formula; symmetry; case; functional; dNN(W–S) at q = +1 [Å]; off-center distance of the W dopant, charge state +1 [Å]; dNN(W–S) at q = 0 [Å]; off-center distance of the W dopant, charge state 0 [Å]; dNN(W–S) at q = -1 [Å]; off-center distance of the W dopant, charge state -1 [Å]
ordered GeSe₀.₇₅S₀.₂₅; P1̄; point defect W_Ge, ordered alloy, Wyckoff 2i, site coordination 1 S + 2 Se, d_avg = 2.53 Å; DD-RSH-CAM; 2.42; 0.79; 2.44; 0.84; 2.45; 0.88